Simulation summary

formula  space group  functional  specific surface energy [J m⁻²]
double perovskite TaScBa2O6 (100) surface  Fm-3m  DFT-r2SCAN  1.2